Calculated properties

LDA run on ZrTiTe4 (P2/m), sheet, 1 layer (remark: doubtful) finished: density of states within about 0.2 eV of the Fermi level = 0.368 states/eV per atom
PBEsol run on (001)-oriented monoclinic Zn₂Cu₅ surface (C2/m), 17.5 Å film finished: density of states within about 0.2 eV of the Fermi level = 0.339 states/eV per atom
PBEsol run on (112̄0)-oriented hexagonal WZrC₂ surface (P6̄m2), 6.1 Å film (remark: doubtful) finished: density of states within about 0.2 eV of the Fermi level = 0.381 states/eV per atom
r²SCAN run on tetragonal PdPtSi (I4̄m2) finished: density of states within about 0.2 eV of the Fermi level = 0.404 states/eV per atom, mean Fermi velocity = 7.236 10⁵ m/s
PBE+D4 run on rhombohedral AlCuAsI (R3m) finished: density of states within about 0.2 eV of the Fermi level = 0.357 states/eV per atom, mean Fermi velocity = 7.250 10⁵ m/s
PBE run on (110)-oriented B2 cobalt aluminide surface, 8.0 Å film finished: density of states within about 0.2 eV of the Fermi level = 0.703 states/eV per atom
PBEsol run on orthorhombic W₂Si₃Ge (Amm2) finished: density of states within about 0.2 eV of the Fermi level = 0.115 states/eV per atom
PBE+D4 run on zinc-blende GaBi (F-43m) finished: density of states within about 0.2 eV of the Fermi level = 0.101 states/eV per atom
PBEsol run on CoWP (Pnma), (010) surface, 5.6 Å film finished: density of states within about 0.2 eV of the Fermi level = 0.938 states/eV per atom
PBEsol run on marcasite FeTe2 (Pnnm), (010) surface, 12.3 Å film (remark: doubtful) finished: density of states within about 0.2 eV of the Fermi level = 0.741 states/eV per atom
LDA (VWN) run on aluminum, (110) thin film, about 10 Å thick, with Co for the outermost Al finished: density of states within about 0.2 eV of the Fermi level = 0.629 states/eV per atom
PBE run on (111)-oriented fluorite-type nickel disilicide surface, 6.2 Å film finished: density of states within about 0.2 eV of the Fermi level = 0.437 states/eV per atom
PBE+D3(BJ) run on trigonal InPN₂ (P3m1), two-dimensional structure, 4 layers finished: density of states within about 0.2 eV of the Fermi level = 0.207 states/eV per atom
PBE run on (100)-oriented orthorhombic platinum monogermanide surface, 8.6 Å film (remark: doubtful) finished: density of states within about 0.2 eV of the Fermi level = 0.412 states/eV per atom
PBEsol run on TaW2, (001) film, about 14 Å thick ({110} on the underlying cubic axes), with Re for the outermost W finished: density of states within about 0.2 eV of the Fermi level = 0.632 states/eV per atom
r²SCAN run on ZrTaC2 (P4/mmm) finished: density of states within about 0.2 eV of the Fermi level = 0.263 states/eV per atom, mean Fermi velocity = 8.092 10⁵ m/s
LDA run on gold, (111) thin film, about 7 Å thick, with Cu for the outermost Au finished: density of states within about 0.2 eV of the Fermi level = 0.346 states/eV per atom
PBE run on Co, (110) film, about 9 Å thick, with Pd for the outermost Co finished: density of states within about 0.2 eV of the Fermi level = 1.076 states/eV per atom, spin polarisation near the Fermi level = -68.16 %, largest spin moment on one atom = 1.815 μB
PBEsol run on (112̄0)-oriented hexagonal CdAg surface (P6̄m2), 7.5 Å film (remark: doubtful) finished: density of states within about 0.2 eV of the Fermi level = 0.432 states/eV per atom
revPBE run on (010)-oriented hexagonal Ti₂SiGe surface (P6̄m2), 3.5 Å film (remark: doubtful) finished: density of states within about 0.2 eV of the Fermi level = 0.450 states/eV per atom
PBE run on PdNi5 (C2/m), (100) surface, 6.2 Å film finished: density of states within about 0.2 eV of the Fermi level = 1.940 states/eV per atom, spin polarisation near the Fermi level = -84.38 %, largest spin moment on one atom = 0.757 μB
LDA run on (010)-oriented orthorhombic Mo₂W₂NbTa surface (Amm2), 9.0 Å film finished: density of states within about 0.2 eV of the Fermi level = 0.722 states/eV per atom
LDA run on Bh CoPt (P-6m2), (11-20) surface, 5.4 Å film finished: density of states within about 0.2 eV of the Fermi level = 1.577 states/eV per atom, spin polarisation near the Fermi level = -67.85 %, largest spin moment on one atom = 1.926 μB
PBEsol run on PtGe2 (Pnnm), (100) surface, 8.6 Å film finished: density of states within about 0.2 eV of the Fermi level = 0.640 states/eV per atom